Task: estimate the r2SCAN+U result for FeIrO<sub>6</sub>Sc (#163).
Answer: elastic constant C<sub>11</sub> 326 GPa, elastic constant C<sub>12</sub> 137 GPa, elastic constant C<sub>13</sub> 125 GPa, elastic constant C<sub>33</sub> 223 GPa, elastic constant C<sub>44</sub> 96.8 GPa and elastic constant C<sub>15</sub> -22.5 GPa

Task: estimate the r2SCAN meta-GGA result for Ba10Ta10O21N9 (Pmmm).
Answer: volume 13.8 Å³/atom

Task: estimate the r2SCAN meta-GGA result for Ni5AlAs2 (Immm).
Answer: product of resistivity and electron mean free path along the least favourable axis 17.4 ×10⁻¹⁶ Ω m²

Q: What does r2SCAN meta-GGA give for CoMnRuTa (#216)?
A: The imaginary part of the dielectric constant due to interband transitions at 3 eV is 31 and the imaginary part of the dielectric constant due to interband transitions at 5 eV is 15.

Task: estimate the r2SCAN+U result for CdCoF<sub>6</sub> (#148).
Answer: heat of formation -2.04 eV/atom

Task: estimate the r2SCAN meta-GGA result for CuPrSn<sub>2</sub> (#63).
Answer: imaginary part of the dielectric constant due to interband transitions at 3 eV 14 and imaginary part of the dielectric constant due to interband transitions at 5 eV 8.5

Task: estimate the r2SCAN meta-GGA result for B<sub>4</sub>Ir<sub>3</sub>Rh<sub>3</sub>Y<sub>2</sub> (#10).
Answer: heat of formation -0.77 eV/atom

Task: estimate the r2SCAN+rVV10 result for Ba<sub>2</sub>BrO<sub>2</sub>SSb (#11).
Answer: 5p orbital population per Ba atom (occupied states) 5.9, centroid of the occupied Ba 5p PDOS (E<sub>VBM</sub> = 0) -11.30 eV, 5s orbital population per Sb atom (occupied states) 1.4, centroid of the occupied Sb 5s PDOS (E<sub>VBM</sub> = 0) -6.59 eV, 5p orbital population per Sb atom (occupied states) 1.9 and centroid of the occupied Sb 5p PDOS (E<sub>VBM</sub> = 0) -3.08 eV